First-principles data

Within N12, a two-dimensional crystal of Bi2Sb4Se4Te5 in No. 8 (2 layers thick) is found to have a theoretical min. direct gap of 0.285 eV.

A sheet of Sb6Se4Te5 in C2/m (1 layer) was studied in HSE06+D3(BJ), where its theoretical min. direct gap equals 0.931 eV.

Sr2P2O7 in C2/m was studied in GGA-PBEsol, where its theoretical min. direct gap equals 5.197 eV.

The (11-20) facet of Ga2In2P3As in No. 156 (t_film = 8.0 Å) was studied in HISS, where its theoretical min. direct gap equals 2.536 eV.